[Boltzmann equation in the hybrid HSE06] CuGeAsTe in R3m (remark: without scattering by electrons; metallic, and in good metals electrons carry most of the heat; the lattice part leaves out scattering by electrons, so may be too high): electronic thermal conductivity by Wiedemann Franz at 300 K (r2SCAN) = 15.00 W/(m K), ratio of the best direction's lattice thermal conductivity to the worst's at 300 K by the Boltzmann equation in HSE06 = 1.22, lattice thermal conductivity in its worst direction at 300 K by the Boltzmann equation in HSE06 = 10.53 W/(m K), mean lattice thermal conductivity in HSE06 at 300 K = 12.0 W/(m K)
[Boltzmann equation in the hybrid HSE06] InMg2N in P63/mmc (remark: without scattering by electrons; metallic, and in good metals electrons carry most of the heat; the lattice part leaves out scattering by electrons, so may be too high): electronic thermal conductivity by Wiedemann Franz at 300 K (r2SCAN) = 18.00 W/(m K), ratio of the best direction's lattice thermal conductivity to the worst's at 300 K by the Boltzmann equation in HSE06 = 4.86, lattice thermal conductivity in its worst direction at 300 K by the Boltzmann equation in HSE06 = 1.97 W/(m K), mean lattice thermal conductivity at 300 K by the Boltzmann equation in HSE06 = 7.05 W/(m K)
[Boltzmann equation in r2SCAN] ZrTe4 in P4/mcc (remark: without scattering by electrons; metallic, and in good metals electrons carry most of the heat; the lattice part leaves out scattering by electrons, so may be too high): electronic thermal conductivity by Wiedemann Franz at 300 K (r2SCAN) = 8.10 W/(m K), ratio of the lattice thermal conductivity in r2SCAN at 300 K in the best direction to that in the worst = 1.62, lattice thermal conductivity in r2SCAN at 300 K in the worst direction = 3.28 W/(m K), mean lattice thermal conductivity at 300 K by the Boltzmann equation in r2SCAN = 3.96 W/(m K)
[Boltzmann equation in the hybrid HSE06] Sc2SiS in Cmcm (remark: without scattering by electrons; metallic, and in good metals electrons carry most of the heat; the lattice part leaves out scattering by electrons, so may be too high): electronic thermal conductivity by Wiedemann Franz at 300 K (r2SCAN) = 19.00 W/(m K), ratio of the best direction's lattice thermal conductivity to the worst's at 300 K by the Boltzmann equation in HSE06 = 2.39, lattice thermal conductivity in its worst direction at 300 K by the Boltzmann equation in HSE06 = 8.94 W/(m K), mean lattice thermal conductivity in HSE06 at 300 K = 16.61 W/(m K)
[Boltzmann equation in r2SCAN] Sc2SiTe in R-3m (remark: without scattering by electrons; metallic, and in good metals electrons carry most of the heat; the lattice part leaves out scattering by electrons, so may be too high): electronic thermal conductivity by Wiedemann Franz at 300 K (r2SCAN) = 34.00 W/(m K), ratio of the best direction's lattice thermal conductivity to the worst's at 300 K by the Boltzmann equation in r2SCAN = 1.03, lattice thermal conductivity in r2SCAN at 300 K in the worst direction = 8.75 W/(m K), mean lattice thermal conductivity at 300 K by the Boltzmann equation in r2SCAN = 8.94 W/(m K)